- SiO2 on Si(001) (model 3), Si atom (bonded to 3 Si at 2.35 to 2.42 Å; 2.0 Å from the defect's centre; 3.9 Å into the Si from the interface) at a Si vacancy (charge 0; 4.8 Å into the Si from the interface) in a stack: r2SCAN ΔSCF on HSE06 geometries (remark: atoms' shifts narrowly missed their lab check; one small model of the interface; the frozen core made Si's shifts 12% too large in test molecules) BE(Si 2p) − mean BE(Si 2p inside defect-free Si) 0.22 eV